Computed values

Within r2SCAN+rVV10, the reaction O-H* + SiHCl3 → O-SiHCl2* + HCl (first ligand exchange) on a-InGaZnO$_4$ slab with a surface OH concentration of 6.9 per nm² (simulation box cross-sectional area: 1.16 nm2) (remark: this method missed its lab check on barriers; a higher saddle may lie on the way; one patch of a glass that a learned potential made; other bonds change too) is found to have an activation barrier (from the adsorbed state) of 0.57 eV and an overall barrier (largest rise from any state to a later one, desorption included) of 0.66 eV.